Simulation summary

CsH6KRbRh in P3m1, #156; DFT (PBEsol); C33 42.22 GPa; C44 2.76 GPa; Poisson's ratio νH in the Hill approximation 0.257; speed of sound (longitudinal, polycrystalline) 2.692 km/s; transverse elastic wave velocity in the polycrystal 1.540 km/s; elastic Debye temperature θD 181.0 K
Rh3Zn2Sb in P-3m1; hybrid DFT (HSE06); C33 306.9 GPa; C44 59.83 GPa; Poisson's ratio νH in the Hill approximation 0.335; speed of sound (longitudinal, polycrystalline) 5.144 km/s; transverse elastic wave velocity in the polycrystal 2.565 km/s; elastic Debye temperature θD 351.8 K
CoNiS2 in P-4m2, #115; rVV10 (remark: not the ground state); C33 24.97 GPa; C44 10.34 GPa; max. atomic spin moment ms 0.698 μ_B
MgNi2Si2 in I4/mmm, #139; DFT (PBEsol); C33 223.2 GPa; C44 31.65 GPa; direction-averaged Drude plasma frequency 5.377 eV; Drude ħω_p (ab-plane component) 5.332 eV; c-axis unscreened plasma energy 5.466 eV; direction-averaged ρλ 10.01 10⁻¹⁶ Ω m²
Al2Ga3P3Sb2 in R3m, #160; DFT (PBEsol); C33 139.8 GPa; C44 33.60 GPa; Poisson's ratio νH in the Hill approximation 0.265; Vickers hardness (empirical model) 5.672 GPa; speed of sound (longitudinal, polycrystalline) 5.262 km/s; transverse elastic wave velocity in the polycrystal 2.976 km/s
Al3Rh2Ti in P4/mmm, #123; DFT (PBEsol); C33 202.0 GPa; C44 123.0 GPa; direction-averaged Drude plasma frequency 3.692 eV; Drude ħω_p (ab-plane component) 3.763 eV; c-axis unscreened plasma energy 3.545 eV; direction-averaged ρλ 16.30 10⁻¹⁶ Ω m²
Li2ScO6Cl in R-3; DFT (PBEsol); C33 273.6 GPa; C44 115.8 GPa; Poisson's ratio νH in the Hill approximation 0.219; speed of sound (longitudinal, polycrystalline) 8.792 km/s; transverse elastic wave velocity in the polycrystal 5.274 km/s; elastic Debye temperature θD 833.2 K
Ni3V2 in I4/mmm, #139; DFT (PBEsol); C33 339.6 GPa; C44 140.2 GPa; Poisson's ratio νH in the Hill approximation 0.332; speed of sound (longitudinal, polycrystalline) 6.459 km/s; transverse elastic wave velocity in the polycrystal 3.239 km/s; elastic Debye temperature θD 483.4 K